Al2InSb3 [Imm2] was studied in r2SCAN, where its lattice constant a equals 4.462 Å, its lattice constant b equals 13.36 Å, its lattice constant c equals 6.295 Å, its density equals 4.726 g/cm³, its mean distance to the nearest neighbour equals 2.697 Å and its shortest distance between two atoms equals 2.672 Å.

Within PBE, the (110) surface of HfZrO4 [I41/a] (5.4 Å film) is found to have a computed band gap of 2.85 eV.

Within SevenNet-l3i5 (machine-learned potential), Ba4SnPbO8 [Cmmm] is found to have a formation energy of -2.16 eV per atom.

Within MACE-MPA-0 (machine-learned potential), a neutral O vacancy (site 2 of 4) in Zr2GeSiO8 [Cmm2] (24-atom cell, from the pure elements) is found to have a formation energy of 3.49 eV.

A (010) film of FeCoB2 (about 8 Å thick (on the ordered crystal's own axes), with Ni for the outermost Fe) was studied in LDA, where its work function equals 5.39 eV.

Bi substituting for V in rutile VO2 [P42/mnm] (1 in 8) was studied in BLYP, where its density of states within about 0.4 eV of the Fermi level equals 0.416 states/eV per atom, its spin polarisation near the Fermi level equals 81.17 %, its net spin moment of the cell equals 6 μB and its largest spin moment on one atom equals 1.029 μB.

N2OSiTi (010) [Cc] (d_slab = 8.7 Å) was studied in PW91, where its computed band gap equals 1.72 eV.

Al3AsPSb (010) [Cm] (d_slab = 6.1 Å) was studied in HSE06@PBE, where its computed band gap equals 0.76 eV.